First-principles data

At the r2SCAN+rVV10 with HSE06 band edges level, the Ni_Bi defect in tellurobismuthite (dibismuth tritelluride) (with the pure elements as reservoirs) (remark: not checked against measurements) shows a formation energy with Fermi level in mid gap of 1.15 eV and a most stable charge with Fermi level in mid gap of -1 e. According to r2SCAN, an O atom (bonded to 2 In and 1 Ga; 3.50 Å from the defect) at an O vacancy (charge 0; the missing O was bonded to 1 In and 2 Ga; nearest metals Ga at 1.2 Å, In at 2.2 Å, Ga at 2.6 Å, Ga at 2.8 Å and Ga at 3.5 Å) in non-crystalline In-Ga oxide of metal composition In:Ga = 1:2 (remark: not checked against measurements; a learned potential made the glass; with the core hole its sign may differ) has an initial-state O 1s binding-energy shift (relative to its element's mean in the defect-free film) of -0.77 eV and an initial-state O 1s binding-energy shift (relative to the same atom without the defect) of 0.03 eV. At the r2SCAN+rVV10 level, the reaction Sn(SCH3)* + 3 F* → Sn vacancy + SnF3(SCH3)(g) at a top Sn atom (originally bonded to 5 O and 1 F) on fluorine-terminated rutile SnO₂(110) at 9.3 F nm⁻² (1.29 nm² cell) (remark: not checked against measurements; a structure isn't fully relaxed; its electronic state is in doubt; sensitive to the slab's thickness) shows a desorption energy of the etch product of 5.69 eV. According to transition-state theory on RPBE, an individual Au adatom on Ni(111) at +1.5% (tensile) in-plane biaxial strain (remark: not checked against measurements; only a scale, as the barrier is under 3 kT) has a rate per path of hopping in the easiest direction (100 °C) of 7.5e+10 s⁻¹, a rate per path of hopping in the easiest direction (250 °C) of 1.6e+11 s⁻¹ and a rate per path of hopping in the easiest direction (400 °C) of 2.4e+11 s⁻¹. At the r2SCAN+rVV10 level, the band of the O-H stretch of hydrogen-bonded OH bonded to two Hf (the higher in wavenumber of 2 such; one mode per cell) at the reacting site after the step O-H* + O-HfCl3* → (O)2HfCl2* + HCl (earlier: HfCl4 binds at O-H and loses Cl as HCl) on amorphous HfO₂ with 6.7 OH/nm² (1.2 nm² cell) (remark: one small patch, and a learned potential made the glass; the product may have lower forms) shows a mean length of the stretching bonds of 0.970 Å, a Cartesian force constant between the bond's two atoms (along the bond) of 45.5 eV/Å² and a hydrogen-bond length from H to O of 2.18 Å. At the RPBE on r2SCAN geometries level, iron diffusion via vacancies in V₂AlC (vanadium aluminium carbide) (P6₃/mmc) (on Al's site, paired with a vacancy of Al) (remark: the same calculation in r2SCAN missed its lab check) shows an activation energy of diffusion at a fixed vacancy concentration of 0.94 eV. At the rev-vdW-DF2 level, the reaction Rh(acac)(CO)2* → Rh(acac)(CO)* + CO* on Rh(111) precovered with 7.6 CO per nm² (1.57 nm² cell, acac: acetylacetonate) shows a Rh-C distance in the transition state (breaking bond) of 2.88 Å, a magnitude of the transition state's imaginary frequency (rigid slab) of 111 cm-1, a net Bader charge on the adsorbate in the transition state of 0.08 e and a zero-point correction to the forward barrier of -0.03 eV. At the HSE06 level, the F-decorated V_N near the interface between HfO₂ and GaN(0001) (1.5 Å into the GaN from interface 1, the Ga face, (0001), of GaN against HfO2) (remark: one site in one model; a metastable level; includes a wider rearrangement of the stack; its depth differs with its charge; this method missed its lab check) shows a transition level above valence band of GaN (+1/0) of 2.25 eV. At the r2SCAN+rVV10 level, the reaction O-ZrI3* + H2O → O-ZrI2(OH)* + HI (co-reactant's ligand exchange; following O-H* + ZrI4 → O-ZrI3* + HI; the grafted Zr is bonded to one O and one OH of the surface) on SiO₂(101) (α-cristobalite, 4.9 single silanols/nm²) (1.63 nm² cell) shows a length of the new Zr-O bond in the product of 1.99 Å and a length of the new H-O bond in the product of 0.98 Å. At the G0W0@ωB97X-D3(BJ)//ωB97X-D3(BJ) level, gaseous MoHCl4 (name: tetrachlorohydridomolybdenum) (remark: not checked against measurements) shows a binding energy of occupied level 13 (counted from the highest, with levels of like energy grouped) of 25.0 eV and a binding energy of occupied level 14 (counted from the highest, with levels of like energy grouped) of 25.5 eV. At the r2SCAN on r2SCAN+rVV10 geometries level, a (0001) slab in vacuum with 6 cation layers cleaved from bulk wurtzite AlN (space group P6_3mc) (2×2 cell, with 2 × (NH2⁻ added on the positive face and H⁺ added on the negative face) per 33 Å² cell) (remark: not checked against measurements; unsure, as the film's gap is nearly or fully closed in r2SCAN+rVV10; includes the effect of the field from its faces' net charge; the bare film is only metastable) shows an energy change from the bare film (per pair of charges put on the faces, taking up NH3, negative if favorable) of -5.225 eV. According to r2SCAN, a pair of boron and carbon interstitials in Mo (molybdenum) (Im3̄m) (108-site supercell) (remark: not checked against measurements; the interaction reaches far, so further shells and periodic images may matter; only an order of magnitude, with no vibrational entropy) has a log10 of the equilibrium pairing constant (the pairs' concentration over the product of the lone atoms', all per host atom, in dilute solution at 100 °C) of 5.9 and a log10 of the equilibrium pairing constant (the pairs' concentration over the product of the lone atoms', all per host atom, in dilute solution at 400 °C) of 3.6. According to harmonic transition-state theory on r2SCAN+rVV10//rev-vdW-DF2, the reaction cyclo[C(CH3)(NCH3)N(CH3)SiH]* → SiHC(CH3)(NCH3)2* on Ni/Si-terminated NiSi(010) (axes b < a < c) (remark: the same calculation in rev-vdW-DF2 missed its lab check on barriers) has a log10 of the forward rate constant in s⁻¹ (200 °C) of 10.2, a log10 of the forward rate constant in s⁻¹ (300 °C) of 10.7, a log10 of the forward rate constant in s⁻¹ (400 °C) of 11.1 and a log10 of the backward rate constant in s⁻¹ (300 °C) of 9.1. At the r2SCAN level, an N vacancy complexed with added fluorine near the interface of a Si₃N₄ film with its Si(001) substrate (3.7 Å into the amorphous Si3N4 from interface 1) (remark: one site in one model; not checked against measurements) shows a passivation reaction energy (negative if exothermic) exchanging atoms with F2 molecules (Fermi level at mid-gap of Si) of -4.43 eV and a passivation reaction energy (negative if exothermic) from HF, releasing 1/2 H2 (Fermi level at mid-gap of Si) of -1.61 eV. At the rev-vdW-DF2 level, the reaction AlH3(N(CH3)3)* → AlH2(N(CH3)3)* + H* on Ru(0001) precovered with 3.1 Me-amd per nm² (1.59 nm² cell, Me-amd: N,N'-dimethylacetamidinate) (remark: this method missed its lab check on clean surfaces' barriers) shows an activation barrier from the adsorbed reactant of 0.16 eV and an energy of the transition state relative to the gas-phase reactant of -2.08 eV. At the PBEsol level, a random distribution of Ru on the Ti sublattice of TiSi₂ (titanium disilicide) (Fddd) (6.2 per 100 lattice sites, or 19% of the Ti sites) shows a shortest distance from Ru to the nearest Ru of 3.15 Å, a shortest distance from Ru to the nearest Ti of 3.06 Å, a shortest distance from Ru to the nearest Si of 2.44 Å, a shortest distance from Ti to the nearest Ti of 3.10 Å, a shortest distance from Ti to the nearest Si of 2.48 Å and a shortest distance from Si to the nearest Si of 2.44 Å. At the ωB97M-V//PBE0-D3(BJ) level, the gas-phase reaction RhCp(CO)(NCMe) → RhCp(CO) + MeCN (NCMe: acetonitrile) (remark: not checked against measurements; a ground state's spin is unsure) shows a Gibbs energy of reaction at 700 K and 1 bar of 13 kJ/mol. According to PBEsol on HSE06 geometries, the B_Si–V_Si complex in 3C-carborundum (3C polytype, charge -1, spin 1, about Cs symmetry, nucleus: Si with 4 C at 1.84 to 1.90 Å, 3.73 Å from the atom with the most spin, mean of 2 alike) (remark: the ground state is unsure; may be spin-contaminated) has a net spin on the atom (in its Voronoi cell) of 0.013 electrons. At the DD-PBE0 on r2SCAN geometries level, an Rh atom inserted into amorphous AlN (charge -1, Fermi level at mid-gap, mean over cells' lowest sites) (remark: not checked against measurements; a learned potential made the glass) shows a solution energy (against a free Rh atom) of -3.08 eV. According to G0W0@ωB97X-D3(BJ)//ωB97X-D3(BJ), gaseous SnCl2(NCMe) (name: (acetonitrile)dichlorotin) (remark: not checked against measurements) has a binding energy of occupied level 14 (counted from the highest, with levels of like energy grouped) of 25.6 eV and a binding energy of occupied level 15 (counted from the highest, with levels of like energy grouped) of 29.6 eV. According to r2SCAN, Ag (metallic silver) (Fm3̄m) (in shear on (111) along [-1-12], other stresses relaxed) has a lowest phonon frequency (over a small supercell's wavevectors without the translations, negative if imaginary, at 7% shear strain) of 1.69 THz and a lowest phonon frequency (over a small supercell's wavevectors without the translations, negative if imaginary, at 10.5% shear strain) of 1.36 THz. According to PBEsol on r2SCAN geometries, V on Ni's site in NiAl (Pm-3m) (remark: not checked against measurements) has a solution energy (against bulk V and bulk Ni) of 1.88 eV. According to RPBE, Cu at the Σ5 (001) twist grain boundary in fcc Al (1.25 solute atoms per nm²) (remark: the same calculation in r2SCAN missed its lab check) has a segregation energy from its most stable site in bulk Al (negative if bound) (most stable site) of -0.22 eV. At the ωB97M-V/C-PCM//B3LYP-D4 level, the reaction of F⁻(aq) with the low-k SiOCH model cluster Si(OH)₃-CH₃ that breaks the Si–C bond (4 further explicit waters, etchant at 1 mol/L, associative path) (remark: this method missed its lab check) shows a Gibbs energy barrier at 25 °C (largest rise from the reactants or any minimum reached first) of 154.6 kJ/mol and a log10 of the Eyring rate per bond in s⁻¹ (25 °C, 1 mol/L of etchant) of -14.3.